Simulation summary

Task: estimate the a dielectric-dependent hybrid+SOC result for the β-Ga₂O₃/β-AlIn₀.₅Ga₀.₅O₃ interface (substrate: β-Ga₂O₃(−201)) (remark: this method failed a lab check: barrier for holes).
Answer: valence band discontinuity ΔE_v (positive if higher in the first layer) -0.217 eV

Q: What does r2SCAN+rVV10 give for orthorhombic ScGe(111) grown on tetragonal Hf₂Si(211), fit 3?
A: The W_sep is 2.79 J/m², the shortest interatomic distance across the interface is 2.62 angstrom and the Φ(film) − Φ(substrate) is -0.0675 eV.

Q: What does r2SCAN+rVV10 give for tetragonal Zr₂Si(211) grown on rhombohedral PdCoO₂(01-12)?
A: The W_sep is 3.65 J/m², the shortest interatomic distance across the interface is 1.92 angstrom and the Φ(film) − Φ(substrate) is -0.944 eV.

Q: What does r2SCAN+rVV10 give for Fm-3m KI(100) on Cmcm La3TaO7(100)?
A: The W_sep is 0.578 J/m², the shortest interatomic distance across the interface is 2.42 angstrom and the interfacial dipole is 1.99 eV.

Task: estimate the r2SCAN+rVV10 with HSE06 band edges result for cubic GaAs(110) deposited on monoclinic In₆S₇(100).
Answer: valence band discontinuity ΔE_v (positive if higher in the film) -0.260 eV and conduction band discontinuity ΔE_c (positive if higher in the film) 0.341 eV

Task: estimate the r2SCAN+rVV10 result for cubic Li₂Te(110) grown on tetragonal CuGaS₂(110).
Answer: W_sep 0.405 J/m², shortest interatomic distance across the interface 2.41 angstrom and interfacial dipole -0.836 eV

Q: What does r2SCAN+rVV10 with HSE06 band edges give for orthorhombic Sr₃P₄(010) deposited on trigonal BaMg₂P₂(0001)?
A: The valence band discontinuity ΔE_v (positive if higher in the film) is 0.186 eV and the conduction band discontinuity ΔE_c (positive if higher in the film) is -0.0701 eV.

Q: What does r2SCAN+rVV10 give for SnSe(010) [Cmcm] grown on InSe(0001) [P-6m2]?
A: The W_sep is 0.308 J/m², the shortest interatomic distance across the interface is 3.39 angstrom and the interfacial dipole is -0.118 eV.

Task: estimate the r2SCAN+rVV10 result for Pm-3m FeCo(110) on Pnma NiSi(001).
Answer: W_sep 3.72 J/m², shortest interatomic distance across the interface 2.28 angstrom and Φ(film) − Φ(substrate) 0.411 eV

Q: What does r2SCAN+rVV10 give for P63/mmc NiSb(10-11) on R-3m RbNdO2(10-14) (remark: this method failed a lab check: work of separation)?
A: The W_sep is 1.16 J/m².

Q: What does r²SCAN give for ZrNb₃C₄ (Pm-3m, No. 221)?
A: The formation energy from the elements is -0.7 eV per atom.

Task: estimate the r2SCAN+rVV10 result for cubic Nb₃Al₂C(100) grown on orthorhombic CdP₂(010).
Answer: shortest interatomic distance across the interface 2.36 angstrom and interfacial dipole 0.448 eV

Q: What does r2SCAN+rVV10 give for bct In(001) grown on orthorhombic Fe₃Al₂Si₄(021)?
A: The W_sep is 1.76 J/m², the shortest interatomic distance across the interface is 2.64 angstrom and the Φ(film) − Φ(substrate) is -0.385 eV.

Task: estimate the r2SCAN+rVV10 with HSE06 band edges result for α-CaF₂(111) contacted by α-Ga(001) (remark: this method failed a lab check: a barrier's change between two metals on one substrate).
Answer: n-type barrier height 3.39 eV and p-type barrier height 6.10 eV

Q: What does r2SCAN+rVV10 give for Pd(001) in contact with Ti-terminated PbTiO₃(100) (tetragonal perovskite structure)?
A: The separation between the metal and substrate slabs is 2.07 angstrom.

Task: estimate the r²SCAN result for an AlZr/a-HfSiO₄ gate stack (remark: a learned potential made the glass; this method failed a lab check: effective work function on HfO₂).
Answer: effective gate work function φ_m,eff 3.92 eV